Simulation summary

Calculations on In2Cu5Ir5 (P2/m) (1 + 1 superlattice) with LDA (remark: doubtful: it includes the strain energy of another functional's geometry) yield an E_form of 0.38 eV/atom.
Calculations on Ba3SrCa4Sn4 (Pm) with PBEsol yield an E_form of -0.71 eV/atom.